An O atom (bonded to 3 Ga at 1.88 to 1.96 Å) in amorphous In-Ga-Zn-O (In:Ga:Zn = 1:4:1) (defect-free, quenched sample 2) was studied in r2SCAN with semicore states (remark: such values missed their lab check; a learned potential made the glass), where its C_Q (e²qQ/h) of ¹⁷O equals 6.10 MHz.

An O atom (bonded to 2 In and 1 Ga; 3.48 Å from the defect) at interstitial H (charge -1; as a hydroxyl; nearest metals Ga at 2.5 Å, In at 2.6 Å, In at 2.9 Å, Ga at 2.9 Å and In at 3.0 Å) in amorphous InGaZnO4 of low density (5.24 g/cm³) was studied in r2SCAN (remark: such values missed their lab check; a learned potential made the glass; metals trap two of the electrons, and in HSE06 such forms are almost never as stable as charge +1; includes a lasting rearrangement of the glass), where its C_Q (e²qQ/h) of ¹⁷O equals 5.48 MHz and its asymmetry parameter of the nuclear quadrupole interaction equals 0.57.

An O atom (bonded to 3 Ga and 1 Zn at 1.92 to 2.16 Å) in amorphous In-Ga-Zn-O (In:Ga:Zn = 1:3:2) (defect-free, quenched sample 5) was studied in LAK on r2SCAN geometries (remark: such values missed their lab check; a learned potential made the glass), where its C_Q (e²qQ/h) of ¹⁷O equals 2.72 MHz.

An O atom (bonded to 3 In; 2.93 Å from the defect) at an O vacancy holding one H (charge -1; as H on metal; the missing O was bonded to 3 In and 1 Zn; nearest metals In at 2.0 Å, In at 2.1 Å, Zn at 2.3 Å, In at 2.5 Å and Zn at 3.3 Å) in amorphous In-Ga-Zn-O (In:Ga:Zn = 2:1:1) was studied in r2SCAN (remark: such values missed their lab check; a learned potential made the glass; it may ionize in a larger cell; metals trap two of the electrons, and in HSE06 such forms are almost never as stable as charge +1; includes a lasting rearrangement of the glass), where its C_Q (e²qQ/h) of ¹⁷O equals 4.53 MHz and its asymmetry parameter of the nuclear quadrupole interaction equals 0.15.

An O atom (bonded to 1 In and 3 Zn at 1.98 to 2.21 Å) in amorphous In-Ga-Zn-O (In:Ga:Zn = 5:1:6) (defect-free, quenched sample 1) was studied in r2SCAN (remark: such values missed their lab check; a learned potential made the glass), where its C_Q (e²qQ/h) of ¹⁷O equals 3.37 MHz and its asymmetry parameter of the nuclear quadrupole interaction equals 0.56.

An O atom (bonded to 2 In and 2 Zn; to 1 In and 2 Zn without the defect; 2.97 Å from the defect) at an O vacancy (charge 0; the missing O was bonded to 1 In, 1 Ga and 2 Zn; nearest metals Ga at 1.7 Å, Zn at 1.8 Å, Zn at 1.9 Å, In at 2.6 Å and Ga at 3.3 Å) in amorphous In-Ga-Zn-O (In:Ga:Zn = 3:1:2) was studied in HSE06 on r2SCAN geometries (remark: such values missed their lab check; a learned potential made the glass; the sign means little, as η is near 1), where its C_Q (e²qQ/h) of ¹⁷O equals 4.05 MHz.

An O atom (bonded to 3 Ga at 1.88 to 1.90 Å) (the 2nd highest in coupling of 3 such) in amorphous form of Ga2O3 (defect-free, quenched sample 1) was studied in r2SCAN with semicore states (remark: such values missed their lab check; a learned potential made the glass), where its C_Q (e²qQ/h) of ¹⁷O equals 5.99 MHz.

An O atom (bonded to 3 In and 1 Zn at 2.08 to 2.23 Å) in amorphous In-Ga-Zn oxide (In:Ga:Zn = 5:1:3) (defect-free, quenched sample 1) was studied in LAK on r2SCAN geometries (remark: such values missed their lab check; a learned potential made the glass), where its C_Q (e²qQ/h) of ¹⁷O equals -3.48 MHz.

Within LAK on r2SCAN geometries, an O atom (bonded to 4 Zn; 3.64 Å from the defect) at interstitial H (charge -1; as H on metal; nearest metals Zn at 1.6 Å, Zn at 1.9 Å, Zn at 2.4 Å, Zn at 2.4 Å and Zn at 2.9 Å) in amorphous indium zinc oxide with an atomic In:Zn ratio of 1:5 (remark: such values missed their lab check; a learned potential made the glass; usually not the lowest form at this charge) is found to have a C_Q (e²qQ/h) of ¹⁷O of 3.13 MHz.

Within LAK on r2SCAN geometries, an O atom (bonded to 2 In and 2 Zn; 3.71 Å from the defect) at an O vacancy holding two H (charge +2; as one H on metal and a hydroxyl; the missing O was bonded to 1 In and 3 Zn; nearest metals Zn at 2.0 Å, Zn at 2.0 Å, In at 2.1 Å, Zn at 2.4 Å and Zn at 3.6 Å) in amorphous In-Ga-Zn oxide (In:Ga:Zn = 1:1:2) (remark: such values missed their lab check; a learned potential made the glass) is found to have a C_Q (e²qQ/h) of ¹⁷O of -3.11 MHz.

An O atom (of a hydroxyl; neighbours In at 2.16 Å (which has 5 O), In at 2.43 Å (6 O), In at 2.44 Å (6 O); H at 0.978 Å; 0.98 Å from the defect) at interstitial H (charge -1; as a hydroxyl; nearest metals In at 2.7 Å, In at 2.7 Å, In at 2.8 Å, In at 3.0 Å and In at 3.1 Å) in amorphous In2O3 was studied in HSE06 on r2SCAN geometries (remark: such values missed their lab check; a learned potential made the glass; it may ionize in a larger cell; metals trap two of the electrons, and in HSE06 such forms are almost never as stable as charge +1), where its C_Q (e²qQ/h) of ¹⁷O equals -6.05 MHz and its asymmetry parameter of the nuclear quadrupole interaction equals 0.60.

Within r2SCAN with semicore states, an O atom (bonded to 1 In, 1 Ga and 2 Zn at 1.90 to 2.47 Å) in amorphous In-Ga-Zn oxide (In:Ga:Zn = 1:3:6) (defect-free, quenched sample 4) (remark: such values missed their lab check; a learned potential made the glass) is found to have a C_Q (e²qQ/h) of ¹⁷O of 1.64 MHz.

An O atom (bonded to 1 In and 2 Zn at 1.92 to 2.04 Å) in amorphous In-Ga-Zn-O (In:Ga:Zn = 4:1:1) (defect-free, quenched sample 3) was studied in r2SCAN (remark: such values missed their lab check; a learned potential made the glass; the sign means little, as η is near 1), where its C_Q (e²qQ/h) of ¹⁷O equals -4.03 MHz and its asymmetry parameter of the nuclear quadrupole interaction equals 0.99.

An O atom (bonded to 1 In and 2 Ga at 1.83 to 2.14 Å) in amorphous In-Ga-Zn oxide (In:Ga:Zn = 2:1:2) (defect-free, quenched sample 3) was studied in r2SCAN with semicore states (remark: such values missed their lab check; a learned potential made the glass; the sign means little, as η is near 1), where its C_Q (e²qQ/h) of ¹⁷O equals 4.83 MHz.

An O atom (bonded to 2 In and 2 Zn at 1.95 to 2.30 Å) in amorphous indium zinc oxide with an atomic In:Zn ratio of 5:1 (defect-free, quenched sample 1) was studied in r2SCAN with semicore states (remark: such values missed their lab check; a learned potential made the glass), where its C_Q (e²qQ/h) of ¹⁷O equals 1.29 MHz.

An O atom (bonded to 1 Ga and 3 Zn; 3.03 Å from the defect) at an O vacancy holding two H (charge 0; as two H on metals; the missing O was bonded to 2 Ga and 2 Zn; nearest metals Ga at 1.9 Å, Zn at 2.3 Å, Zn at 2.7 Å, Zn at 3.0 Å and Ga at 3.0 Å) in amorphous gallium zinc oxide with an atomic Ga:Zn ratio of 1:1 was studied in LAK on r2SCAN geometries (remark: such values missed their lab check; a learned potential made the glass), where its C_Q (e²qQ/h) of ¹⁷O equals 1.87 MHz.

Within HSE06 on r2SCAN geometries, an O atom (bonded to 1 In and 3 Zn at 1.88 to 2.21 Å) in amorphous indium zinc oxide with an atomic In:Zn ratio of 1:3 (defect-free, quenched sample 3) (remark: such values missed their lab check; a learned potential made the glass) is found to have a C_Q (e²qQ/h) of ¹⁷O of -2.95 MHz.

Within HSE06 on r2SCAN geometries, an O atom (bonded to 1 In and 2 Zn; 3.69 Å from the defect) at interstitial H (charge -1; as a hydroxyl; nearest metals Zn at 2.6 Å, In at 2.6 Å, In at 2.7 Å, Ga at 2.8 Å and Ga at 3.1 Å) in amorphous In-Ga-Zn-O (In:Ga:Zn = 4:2:3) (remark: such values missed their lab check; a learned potential made the glass; it may ionize in a larger cell; metals trap two of the electrons, and in HSE06 such forms are almost never as stable as charge +1) is found to have a C_Q (e²qQ/h) of ¹⁷O of 5.78 MHz.

Within HSE06 on r2SCAN geometries, an O atom (bonded to 4 In; 3.98 Å from the defect) at an O vacancy holding one H (charge -1; as H on metal; the missing O was bonded to 3 In and 1 Ga; nearest metals Ga at 1.3 Å, In at 1.7 Å, In at 2.6 Å, In at 2.6 Å and In at 3.7 Å) in amorphous indium gallium oxide with an atomic In:Ga ratio of 3:1 (remark: such values missed their lab check; a learned potential made the glass; metals trap two of the electrons, and in HSE06 such forms are almost never as stable as charge +1) is found to have a C_Q (e²qQ/h) of ¹⁷O of 1.71 MHz.

Within LAK on r2SCAN geometries, an O atom (bonded to 1 In and 2 Ga; 2.64 Å from the defect) at interstitial H (charge +1; as a hydroxyl; nearest metals Ga at 2.4 Å, Ga at 2.4 Å, Zn at 2.4 Å, Ga at 2.7 Å and Zn at 2.9 Å) in amorphous In-Ga-Zn-O (In:Ga:Zn = 1:2:1) (remark: such values missed their lab check; a learned potential made the glass) is found to have a C_Q (e²qQ/h) of ¹⁷O of 6.57 MHz.

Within HSE06 on r2SCAN geometries, an O atom (bonded to 1 In and 2 Ga; 2.77 Å from the defect) at interstitial H (charge -1; as a hydroxyl; nearest metals Ga at 2.3 Å, Ga at 2.4 Å, Ga at 2.5 Å, In at 2.5 Å and In at 2.8 Å) in amorphous In-Ga-Zn-O (In:Ga:Zn = 2:3:1) (remark: such values missed their lab check; a learned potential made the glass; it may ionize in a larger cell; metals trap two of the electrons, and in HSE06 such forms are almost never as stable as charge +1) is found to have a C_Q (e²qQ/h) of ¹⁷O of 4.96 MHz.

Within HSE06 on r2SCAN geometries, an O atom (bonded to 4 Zn; 3.19 Å from the defect) at an O vacancy (charge 0; the missing O was bonded to 2 Ga and 1 Zn; nearest metals Ga at 1.4 Å, Ga at 1.6 Å, Zn at 1.7 Å, Ga at 3.1 Å and Ga at 3.5 Å) in amorphous In-Ga-Zn-O (In:Ga:Zn = 1:1:4) (remark: such values missed their lab check; a learned potential made the glass) is found to have a C_Q (e²qQ/h) of ¹⁷O of -2.35 MHz.

Within HSE06 on r2SCAN geometries, an O atom (bonded to 1 In and 2 Ga; 3.35 Å from the defect) at an O vacancy (charge +2; the missing O was bonded to 2 In and 1 Ga; nearest metals Ga at 1.8 Å, In at 2.5 Å, In at 2.6 Å, In at 2.9 Å and In at 3.4 Å) in amorphous indium gallium oxide with an atomic In:Ga ratio of 2:1 (remark: such values missed their lab check; a learned potential made the glass; includes a lasting rearrangement of the glass) is found to have a C_Q (e²qQ/h) of ¹⁷O of 6.17 MHz.